{"formula": "Ge3C", "sg": "P3m1, trigonal", "xc": "SCAN", "density of states within about 0.4 eV of the Fermi level [states/eV per atom]": 0.186}